BHN(CH3)2(ads) → N(CH3)2(ads) + BH(ads) on Mo(110) by rev-vdW-DF2 (remark: not checked against measurements) → reaction energy for separately adsorbed reactants and products 0.45 eV
CH2C(O)CHC(CH)O* → CH2C(O)CHC(C)O* + H* on Ru(0001) by optB88-vdW//rev-vdW-DF2 (remark: not checked against measurements) → reaction energy for separately adsorbed reactants and products -0.16 eV
dissociation of adsorbed NH into adsorbed H and N on Rh(111) with 13.9 preadsorbed F atoms per nm², 1.01 nm² cell by RPBE//rev-vdW-DF2 (remark: not checked against measurements; an adsorbed atom has sunk below the surface) → reaction energy for separately adsorbed reactants and products 1.12 eV
SiCl2I* → SiCl2* + I* on the Si-terminated tetragonal WSi2(112) surface by optB88-vdW//rev-vdW-DF2 (remark: not checked against measurements) → reaction energy for separately adsorbed reactants and products -0.41 eV
HCO* → CH* + O* on Ir(211) by r²SCAN+rVV10//rev-vdW-DF2 (remark: not checked against measurements) → reaction energy for separately adsorbed reactants and products -0.48 eV
amorphous SiO2 with 4.1 OH per nm², reaction O-H* + O-SiH(NMe2)2* → (O)2SiH(NMe2)* + HNMe2 (later ligand exchange; following O-H* + SiH(NMe2)3 → O-SiH(NMe2)2* + HNMe2; the grafted Si is bonded to one O of the surface), 1.45 nm² cell by r²SCAN+rVV10 (remark: not checked against measurements; one patch of a glass that a learned potential made) → reaction energy with products at infinite separation 0.28 eV, surface reaction energy excluding product desorption -0.12 eV, E_des of the gaseous product 0.40 eV
the reaction SiHF2* → SiHF* + F* on Si-terminated hexagonal MoSi2(10-11) by RPBE//rev-vdW-DF2 (remark: not checked against measurements; the surface itself rearranges; a pose with a barely broken bond is lower) → reaction energy for separately adsorbed reactants and products -0.28 eV
a-Al2O3 (7.2 OH/nm²), reaction Mo(CO)6 → Mo(CO)5* + CO at a full inhibitor layer of (dimethylamino)dimethyl(octyl)silane (bound by SiMe2(nOct)(NMe2) + H* → SiC10H23* + C2H7N; 2.7 per nm²), less one molecule per cell,, 1.11 nm² cell by HSE06-D3(BJ)//r²SCAN+rVV10 (remark: not checked against measurements; one patch of a glass that a learned potential made; the slab has a lower form) → ΔEr for forming the adsorbed products from the non-interacting reactants 0.57 eV
CH3N(CH2)CH3* → CH3N(CH)CH3* + H* on W(110) by optB88-vdW//rev-vdW-DF2 (remark: not checked against measurements) → reaction energy for separately adsorbed reactants and products -0.43 eV
the reaction Ni(EtCp)2* + H* → Ni(EtCp)* + EtCpH* on Si-terminated NiSi2(111), EtCpH: 1-ethylcyclopentadiene by r²SCAN+rVV10//rev-vdW-DF2 (remark: this method puts whole depositions too far uphill) → reaction energy for separately adsorbed reactants and products -2.02 eV
decomposition of adsorbed CH3CHCHC to adsorbed CH3CCHC and adsorbed H on silicon-terminated HfSi(210) (indexed with b < c < a) by RPBE//rev-vdW-DF2 (remark: not checked against measurements) → reaction energy for separately adsorbed reactants and products 0.47 eV
CH3CH2C* → CH3CHC* + H* on Ru/Si-terminated RuSi(110) with the CsCl structure by rev-vdW-DF2 (remark: not checked against measurements) → reaction energy for separately adsorbed reactants and products -0.01 eV
a-HfO2 (6.7 OH/nm²), reaction O-H* + Hf(OtBu)4 → O-Hf(OtBu)3* + tBuOH (Hf(OtBu)4 = tetrakis(tert-butoxo)hafnium) at a full inhibitor layer of aniline (bound by aniline + OH* → C6H6N* + H2O; 4.2 per nm²), 1.19 nm² cell by HSE06-D3(BJ)//r²SCAN+rVV10 (remark: not checked against measurements; a surface atom is drawn up, over an unknown barrier; one patch of a glass that a learned potential made) → ΔEr for forming the adsorbed products from the non-interacting reactants 1.30 eV
the reaction TiCl4* → TiCl3* + Cl* on Si-terminated C54-TiSi2(111) by r²SCAN+rVV10//rev-vdW-DF2 (remark: this method puts whole depositions too far uphill) → reaction energy for separately adsorbed reactants and products -0.07 eV
CHC* → C2* + H* on Co(0001) by rev-vdW-DF2 (remark: not checked against measurements) → reaction energy for separately adsorbed reactants and products 0.48 eV
splitting of Ti(C6H6)(NH2)* into Ti(NH2)* + C6H6* on the mixed nitrogen/titanium-terminated TiN(100) surface by rev-vdW-DF2 (remark: this method puts whole depositions too far uphill) → reaction energy for separately adsorbed reactants and products 1.73 eV